First-principles data

formula, symmetry, method, modulus of rigidity (G) [GPa], Young's modulus [GPa]
RbTmHfSe4, #2, r2SCAN+rVV10, 18, 45
AgGaP2S6, #163, r2SCAN+rVV10, 19, 48
PdTi5Te10, #8, r2SCAN, 20, 50
MoAg55Al8, #123, r2SCAN, 30, 82
YI, P-6m2, r2SCAN, 34, 83
GdB2, P6/mmm, r2SCAN, 122, 287
MoHg8P15, #8, r2SCAN+rVV10, 14, 38
NP-LaPdSn, -, r2SCAN, 29, 77
Au3GaAl8, #160, r2SCAN, 40, 107
spinel ZnCo2S4, -, r2SCAN, 63, 160
Y6IrAl, #26, r2SCAN, 22, 58
RbTa3Mo6Si18N36, P-6, r2SCAN, 46, 114